First-principles data

HSE06 predicts that Sr_{La} in orthorhombic GaLaO₃ (Pnma) (1 in 8) has a total magnetic moment per cell of 1 μ_B.
r2SCAN predicts that the (111) surface of CMg₂Rh₆ (Fm3̄m) (18.1 Å film) has an average distance from each atom to its closest neighbor of 2.178 Å, a z_max − z_min of the slab's atomic positions of 15.99 Å and a shortest interatomic distance of 1.993 Å.
PBEsol predicts that P substituting for Sb (site 1 of 3) in Au5Sb3 (Pmm2) (1 in 12) (remark: doubtful) has a density of states within about 0.4 eV of the Fermi energy of 0.342 states/eV per atom.
PBEsol predicts that the (010) surface of BaCd₂Cs₂O₄ (C2/m) (7.9 Å film) has a CBM depth below vacuum of 1.9 eV.
LDA predicts that the (101̄0) surface of AuCuSn₂ (P3̄m1) (11.0 Å film) (remark: doubtful: it includes the strain energy of another functional's geometry) has a surface energy of 1.1 J/m^2.
rSCAN predicts that AsBa₃PS₈ (P3m1) (remark: doubtful: it includes the strain energy of another functional's geometry) has a ΔE_f of -1.4 eV per atom.
MS-B86bl gives the (110) surface of HgTe₂Zn (I4̄2d) (11.1 Å film) (remark: doubtful: it includes the strain energy of another functional's geometry) a surface energy of 0.1 J/m^2.
r2SCAN predicts that In₂La₄O (I4/mmm) has a unit-cell parameter a of 4.928 Å, a lattice parameter c of 17.46 Å, a density ρ of 6.276 g cm⁻³, an average distance from each atom to its closest neighbor of 2.866 Å and a shortest interatomic distance of 2.464 Å.
SevenNet-l3i5 (machine-learned potential) predicts that neutral V_{Pb} (site 1 of 4) in Pb₇Se₆Te (R3̄m) (42-atom cell, from the pure elements) has an energy of formation of 1.2 eV.
MS-B86bl gives the (001) surface of monoclinic GeO2 (P21/c) (7.0 Å film) a CBM depth below vacuum of 5.0 eV.
HSE06 gives the (100) surface of K2SnBr4 (C2/m) (12.4 Å film) a calculated energy band gap of 3.6 eV.
r2SCAN gives a (101̄0) slab of CuSe₂ (about 10 Å thick, with Te for the outermost Se) a work function Φ of 4.8 eV.
HSE12s predicts that the (100) surface of Ag₅Pt₇ (P2/m) (11.9 Å film) has a work function Φ of 5.1 eV.
HSE06 gives a (010) slab of AlGa₂Ru₃ (about 13 Å thick ({110} on the underlying cubic axes), with Si for the outermost Ga) a calculated energy band gap of 0.0 eV.
r2SCAN predicts that MoPt₄Si₆W (Pm) has a density ρ of 11.53 g cm⁻³, an average distance from each atom to its closest neighbor of 2.438 Å, a unit-cell parameter a of 5.500 Å, a unit cell dimension b of 3.500 Å, a lattice parameter c of 9.195 Å and a cell angle beta (conventional cell) of 90.05 deg.
PBEsol gives Pd_{Ni} (next to 4 Fe, 4 Mn and 4 Ni) in Fe₃Mn₂Ni₃ (P4mm) (1 in 12) (remark: doubtful) a substitution energy of 0.3 eV.